Computed values

| Formula | Case | Functional | Remark | Gallium-71 quadrupolar coupling C_Q [MHz] | η (EFG) |
|---|---|---|---|---|---|
| a-InGaZnO4 at a low density of 5.24 g/cm³ | Ga atom (bonded to 4 O; 3.48 Å from the defect) at interstitial H (charge +1; as a hydroxyl; nearest metals Zn at 2.4 Å, Zn at 2.5 Å, In at 2.7 Å, Ga at 3.5 Å and In at 3.6 Å) | r2SCAN | such values missed their lab check; a learned potential made the glass | 21.5 | 0.73 |